First-principles data

zircon-type LuVO4 [I41/amd], W substituting for Lu, 25% W; DFT-PBEsol; cell spin magnetic moment: 1 μB; maximum spin magnetic moment on a single atom: 0.793 μB
VSn₃S₆Se₂ [Cm], neutral Cu in an interstitial position, 24-atom host supercell; r²SCAN+D3(BJ)-ATM; cell spin magnetic moment: 3 μB; maximum spin magnetic moment on a single atom: 1.572 μB
K₇NbAs₄ (potassium niobium arsenide) [Pmn2₁], neutral K vacancy (9-fold site), 24-atom host supercell; r²SCAN+D3(BJ); cell spin magnetic moment: 1 μB; maximum spin magnetic moment on a single atom: 0.186 μB
ordered Cs₁.₅Na₁.₅As [R3̄m], neutral Cs vacancy (13-fold site), 32-atom host supercell; DFT-r2SCAN; cell spin magnetic moment: 1 μB; maximum spin magnetic moment on a single atom: 0.141 μB